Calculated properties

When fluorine at an interstitial site in HfSiO$_4$ (I4$_1$/amd) is calculated with DD-RSH-CAM, the shortest F–Si bond length, q = +2 is 1.61 Å, the shortest F–Si bond length, q = +1 is 1.60 Å and the shortest F–Si bond length, q = -1 is 1.82 Å. When an O atom (bonded to 2 Ga and 1 Zn; 3.00 Å from the defect) at an O vacancy (charge 0; the missing O was bonded to 1 Ga and 3 Zn; nearest metals Zn at 2.1 Å, Zn at 2.1 Å, Zn at 2.5 Å, Ga at 2.6 Å and Ga at 3.1 Å) in In-Ga-Zn oxide (amorphous, 1:3:6 metal atomic ratio) is calculated with r²SCAN (remark: not checked against measurements; a learned potential made the glass; with the core hole its sign may differ), the O 1s binding energy shift in the initial-state approximation, relative to the O mean in the pristine film is 0.47 eV and the defect-induced initial-state shift in the O 1s binding energy of the same atom is 0.10 eV.